Simulation summary

PBE predicts that BaMn4B in Pnma has a net moment of 1.95 μB per atom.

PBE predicts that tetragonal MnFe3Pd2Pt2 in P4mm (-1.2% uniaxial strain along [001]) has a mean transverse strain of 0.450 %.

r²SCAN gives cubic Co3RhAl4 in Im-3m (on the lattice of Ru3RhAl4) a density of states within about 0.2 eV of the Fermi level of 0.459 states/eV per atom, a spin polarisation near the Fermi level of 28.54 % and a largest spin moment on one atom of 0.698 μB.

PBE gives orthorhombic ScGaAlN3 in Cmmm a hole mass (harmonic mean over directions) of 0.357 m_e and an energy relative to the I4mm order of 33.28 meV/atom.